{"formula": "Cu2O(100) with 5.6×10¹⁴ cm⁻² bridging OH (copper native oxide model)", "case": "reaction O-H* + Hf(NMe2)4 → O-Hf(NMe2)3* + HNMe2 (Hf(NMe2)4 = tetrakis(dimethylamido)hafnium) at a full inhibitor layer of butylphosphonic acid (bound by BuPO3H2 + OH* → PC4H10O3* + H2O; 5.6 per nm²), less one molecule per cell,, 1.43 nm² of surface per supercell", "xc": "HSE06-D3(BJ)//r²SCAN+rVV10", "remark": "not checked against measurements; a surface atom is drawn up, over an unknown barrier; from a constrained structure, not a true saddle; the reference layer relaxed to a lower form", "apparent barrier (transition state vs. separated reactants) [eV]": 6.88, "energy barrier with respect to the adsorbed state [eV]": 7.61}
{"formula": "Ru(0001) (clean surface)", "case": "reaction CoCp(CO)2 → Co(C5H5)(CO)* + CO* (CoCp(CO)2 = dicarbonyl(cyclopentadienyl)cobalt) at a full inhibitor layer of bis(dimethylamino)dimethylsilane (bound by SiMe2(NMe2)2 → SiC6H17N2* + ½ H2; 1.9 per nm²), 1.57 nm² of surface per supercell", "xc": "rev-vdW-DF2//r²SCAN+rVV10", "remark": "not checked against measurements; the inhibitors move aside, over an unknown barrier; the top may be a constrained point on the way into the layer", "apparent barrier (transition state vs. separated reactants) [eV]": -0.10}